When C$_8$H$_{26}$Al$_2$N$_4$ [P-1] (under biaxial strain of -1% in the (001) plane) is calculated with r2SCANh, the calculated minimum direct band gap is 4.977 eV.